Simulation summary

(001)-oriented ferroelectric BaTiO3 film (P4mm) sandwiched between short-circuited TiC(001) electrodes, 16 cation planes thick, ending in TiO2 below and BaO above, rock-salt TiC strained to fit the film, abrupt single-domain model by LDA on r2SCAN+rVV10 geometries (remark: not checked against measurements; the electrode is strained by up to 8.2%; a band edge may be pinned at the Fermi level; sensitive to the k-mesh; carriers spilled into the film in r2SCAN+rVV10, so barriers and fields reflect a pinned band edge, not the interface) → difference in average electron barrier height of the two interfaces (polarization up minus down) 0.55 eV
a shorted capacitor of tetragonal (P4mm) PbTiO3 (001) between Pd(001) electrodes, 16 cation planes thick, ending in TiO2 below and PbO above, fcc Pd strained to fit the film, abrupt single-domain model by LDA on r2SCAN+rVV10 geometries (remark: not checked against measurements; carriers spilled into the film in r2SCAN+rVV10, so barriers and fields reflect a pinned band edge, not the interface) → difference in average electron barrier height of the two interfaces (polarization up minus down) 0.16 eV
Ru/o-Hf0.5Zr0.5O2/Ru stack in short circuit ((111)-oriented Pca2_1 film, (0001)-oriented metal), 6 cation planes thick, ordered alloy, hcp Ru strained to fit the film, abrupt single-domain model, polarization counted from cubic fluorite, with 1/4 O added for each outermost cation at its top interface by r2SCAN+rVV10 (remark: not checked against measurements) → difference in average electron barrier height of the two interfaces (polarization up minus down) -0.07 eV, ΔE (P_up state minus P_down state) -0.36 J/m², top-electrode voltage at which both polarization states are equally stable (to first order) 0.52 V
short-circuited Al(111)/wurtzite Al0.67Sc0.33N(0001)/Al(111) capacitor, 8 cation planes thick, ordered alloy with zigzag chains of the rarer cation, fcc Al strained to fit the film, abrupt single-domain model, with 1/3 F added for each outermost cation at its top interface by PBEsol on r2SCAN+rVV10 geometries (remark: not checked against measurements; an electrode reconstructed) → difference in average electron barrier height of the two interfaces (polarization up minus down) -0.55 eV, ΔE (P_up state minus P_down state) -0.24 J/m²